Calculated properties

Formula & Space group & System & Functional & Remark & Result \\
\hline
TaWS$_3$Se & Cm, #8 & Sb replacing Ta, x_Sb = 25% & HISS & - & average DOS within approximately ±0.4 eV of the Fermi level 0.121 states/eV per atom \\
Sc$_3$CoIn & P6$_3$/mmc, #194 & (10$\bar{1}$0) facet, d$_{slab}$ = 5.9 Å & r2SCAN meta-GGA & - & work function 3.7 eV \\
CoNi2Sn4 & R-3m & Zn substituting for Ni, 1 in 8 & r2SCAN meta-GGA & - & average DOS within approximately ±0.4 eV of the Fermi level 0.508 states/eV per atom \\
CsLiHgSe$_2$ & I$\bar{4}$m2, #119 & - & r2SCAN meta-GGA & - & computed widest DOS gap near the Fermi level E$_F$ 1.309 eV; computed energy of the lowest unoccupied state relative to the highest occupied state 1.309 eV \\
HfZrSnSe$_6$ & - & isolated sheet & HSE06 hybrid DFT & - & computed energy of the lowest unoccupied state relative to the highest occupied state 0.832 eV \\
ScGe$_2$Sb$_3$Te$_8$ & Cm, #8 & isolated sheet, 1-layer & DFT (PBEsol) & doubtful: the gap is so narrow that the bands may be crossed or inverted & computed VBM–CBM gap 0.0 eV \\
ZrTaSeTe$_3$ & P3m1, #156 & neutral Te-on-Ta antisite, 24-atom supercell & rMS-RPBEl & - & average DOS within approximately ±0.4 eV of the Fermi level 0.436 states/eV per atom \\
avogadrite (KBF$_4$) & - & (100) facet, d$_{slab}$ = 13.0 Å & PET-MAD-S 1.6+D3(BJ) (machine-learned potential) & - & E$_{surf}$ 0.4 J m-2 \\